Calculated properties

When tetragonal SnRh2Ti in I4/mmm, No. 139 is calculated with GGA-PBEsol, the formation energy is -0.77 eV/atom.